{"compound": "C16 Al₂Cu", "experiment": "formation enthalpy = -9.75 kcal/mol, or -0.141 eV/atom (298 K)", "method": "MACE-MPA-0 (machine-learned potential)", "ΔH_f [eV atom⁻¹]": -0.15}